optB88-vdW//rev-vdW-DF2 run on SiH3 on Rh(211) with 5.6 preadsorbed Cl atoms per nm², 1.07 nm² surface supercell (remark: the same calculation in rev-vdW-DF2 missed its lab check on clean surfaces; an adsorbed state may be short-lived; a bond is so stretched that an adsorbate may be little more than its pieces) finished: shift in adsorption energy vs. the clean surface (positive if weaker) = 0.55 eV
optB88-vdW//rev-vdW-DF2 run on Ru(cymene)(tmm) adsorbed on Ru(0001) precovered with 7.5 NH per nm², 1.59 nm² cell, cymene: p-cymene, tmm: trimethylenemethane (remark: the same calculation in rev-vdW-DF2 missed its lab check on clean surfaces; the layer has a lower arrangement that the search missed; it binds differently on the clean surface) finished: shift in adsorption energy vs. the clean surface (positive if weaker) = 0.52 eV
RPBE//rev-vdW-DF2 run on CH3CH(CH3)OH adsorbed on Ir(111) precovered with 1.9 hfac per nm², 1.61 nm² cell, hfac: hexafluoroacetylacetonate (remark: the same calculation in rev-vdW-DF2 missed its lab check on clean surfaces; the clean surface's cell may differ in width) finished: shift in adsorption energy vs. the clean surface (positive if weaker) = 0.70 eV
r2SCAN+rVV10//rev-vdW-DF2 run on SiH4 adsorbed on Ni/Si-terminated NiSi(111) precovered with 1.9 (EtCp) per nm², 1.54 nm² cell (remark: the same calculation in rev-vdW-DF2 missed its lab check on clean surfaces; an adsorbed state may be short-lived; the clean surface's cell may differ in width) finished: shift in adsorption energy vs. the clean surface (positive if weaker) = 0.00 eV
r2SCAN+rVV10//rev-vdW-DF2 run on MoCl4 adsorbed on Si-terminated tetragonal MoSi2(112) precovered with 5.6 I per nm², 1.24 nm² cell (remark: the same calculation in rev-vdW-DF2 missed its lab check on clean surfaces; the surface itself rearranges; the layer rearranges into a higher form than its reference, and a lower one may exist; it may split as it lands; the search may have missed a lower arrangement of the layer) finished: shift in adsorption energy vs. the clean surface (positive if weaker) = 2.08 eV
rev-vdW-DF2 run on Ir(CH2CHCH2)(CH2CCH2) adsorbed on Si-terminated IrSi(011) (b < a < c) precovered with 15.3 Si nm⁻², 1.57 nm² surface supercell (remark: this method missed its lab check on clean surfaces; the surface itself rearranges; the layer is metastable; it binds differently on the clean surface) finished: shift in adsorption energy vs. the clean surface (positive if weaker) = -0.59 eV
optB88-vdW//rev-vdW-DF2 run on HF* on CsCl-structured RuSi(110), Ru/Si-terminated, precovered with 14.4 F nm⁻², 0.97 nm² surface supercell (remark: the same calculation in rev-vdW-DF2 missed its lab check on clean surfaces; the surface itself rearranges; the layer rearranges into a lower form than its reference; an adsorbed state may be short-lived; the layer has a lower arrangement that the search missed; the search may have missed a lower arrangement of the layer; may include a further rebuilding of the surface; the layer is metastable; it binds differently on the clean surface) finished: shift in adsorption energy vs. the clean surface (positive if weaker) = -0.13 eV
r2SCAN+rVV10//rev-vdW-DF2 run on CH(ads) on Si-terminated t-WSi2(112) (F precoverage = 4.8 nm⁻²), 1.24 nm² surface supercell (remark: the same calculation in rev-vdW-DF2 missed its lab check on clean surfaces; the surface itself rearranges) finished: shift in adsorption energy vs. the clean surface (positive if weaker) = 0.11 eV
rev-vdW-DF2 run on CH3 adsorbed on the Al/Ni-terminated (110) surface of NiAl precovered with 3.0 Me-amd per nm², 1.64 nm² cell, Me-amd: N,N'-dimethylacetamidinate (remark: this method missed its lab check on clean surfaces; the clean surface's cell may differ in width) finished: shift in adsorption energy vs. the clean surface (positive if weaker) = 0.08 eV
r2SCAN+rVV10//rev-vdW-DF2 run on Al(C2H5)3 adsorbed on Al-terminated θ-CuAl2(001) precovered with 2.2 Me-amd per nm², 1.83 nm² cell, Me-amd: N,N'-dimethylacetamidinate (remark: the same calculation in rev-vdW-DF2 missed its lab check on clean surfaces; the surface itself rearranges; the layer has a lower arrangement that the search missed; the clean surface's cell may differ in width) finished: shift in adsorption energy vs. the clean surface (positive if weaker) = 0.07 eV
r2SCAN+rVV10//rev-vdW-DF2 run on SiHCl3* on Si-terminated C54-TiSi2(111) precovered by I* at 5.9 nm⁻², 1.36 nm² surface supercell (remark: the same calculation in rev-vdW-DF2 missed its lab check on clean surfaces; a pose with a barely broken bond is lower; an adsorbed state may be short-lived; the layer has a lower arrangement that the search missed) finished: shift in adsorption energy vs. the clean surface (positive if weaker) = 0.03 eV
RPBE//rev-vdW-DF2 run on IrF6 adsorbed on the (110) face of IrAl terminated by both aluminum and iridium and already bearing 15.6 iridium adatoms per square nanometer, 1.02 nm² surface supercell (remark: the same calculation in rev-vdW-DF2 missed its lab check on clean surfaces; the surface itself rearranges; an adsorbed state may be short-lived; it may split as it lands) finished: shift in adsorption energy vs. the clean surface (positive if weaker) = 1.10 eV
rev-vdW-DF2 run on SiHCl2/CoSi2(111) (Si-terminated) with 3.4 EtCp/nm² preadsorbed, 1.49 nm² surface supercell (remark: this method missed its lab check on clean surfaces; the layer has a lower arrangement that the search missed; the clean surface's cell may differ in width) finished: shift in adsorption energy vs. the clean surface (positive if weaker) = 0.36 eV
rev-vdW-DF2 run on Ru(acac)2(CO)2 adsorbed on Al-terminated RuAl(100) precovered with 22.3 Ru per nm², 1.61 nm² cell, acac: acetylacetonate (remark: this method missed its lab check on clean surfaces; the program warned about an electronic state; the search may have missed a lower arrangement of the layer; it binds differently on the clean surface) finished: shift in adsorption energy vs. the clean surface (positive if weaker) = -0.67 eV
rev-vdW-DF2 run on HI on Mo(110) with 5.3 preadsorbed I atoms per nm², 1.12 nm² surface supercell (remark: this method missed its lab check on clean surfaces; an adsorbed state may be short-lived) finished: shift in adsorption energy vs. the clean surface (positive if weaker) = 0.36 eV
RPBE//rev-vdW-DF2 run on AlCl3 on Al/Co-terminated CoAl(110) with 3.3 preadsorbed PF3 per nm², 0.91 nm² surface supercell (remark: the same calculation in rev-vdW-DF2 missed its lab check on clean surfaces; an adsorbed state may be short-lived; it may split as it lands) finished: shift in adsorption energy vs. the clean surface (positive if weaker) = 0.73 eV